Calculated properties

| crystal | symmetry | theory | remark | bulk modulus [GPa] |
|---|---|---|---|---|
| CoPd3Ni4 | I4/mmm | PBEsol | - | 215 |
| InGaLu2O6 | C2/m | MACE-MPA-0 (machine-learned potential) | - | 168 |
| Sr3Zn2Sn2 | Immm | PET-OMat-S (machine-learned potential) | - | 33 |
| K2PbSn2Se4 | C2/m | PBEsol | - | 23 |
| WMo6 | I4/mmm | PET-MAD-S 1.6 (machine-learned potential) | - | 186 |
| CsRb2Ag3Sb2 | R-3m | PET-MAD-S 1.6 (machine-learned potential) | - | 18 |
| ordered In0.5Al0.5Sb | P3m1 | r2SCAN | - | 49 |
| Ti2Pd2InBi | I-42d | SevenNet-0+D3(BJ) (machine-learned potential) | - | 120 |
| CaRuP | P4/nmm | PBEsol | - | 59 |
| Co4BC | Fdd2 | MACE-MPA-0 (machine-learned potential) | doubtful: it relaxed to a cell whose proportions differ from the given one's by over 8% | 199 |
| Ti2MoSb | P4/mmm | PET-OMat-S (machine-learned potential) | - | 140 |
| Cd2Zn3Hg3S2Te6 | C2 | Stillinger-Weber (force field) | - | 53 |